Computed values

monoclinic KNa2CeCl8 (space group P2/m)
functional: r²SCAN+rVV10 shifted to the HSE06 gap
refractive index at 589 nm (along a): 1.35
refractive index at 589 nm (along c): 1.81
refractive index at 589 nm (along b): 1.82

orthorhombic V12RhGe3 (space group Pmmm)
functional: r²SCAN
volume: 13.3 Å³/atom

HgVSbCl6 (space group P312)
functional: r²SCAN+U+rVV10
Curie Weiss temperature: 26 K

hexagonal Hf3Zr3MnSb2 (space group P-62m)
functional: r²SCAN
bulk modulus: 115 GPa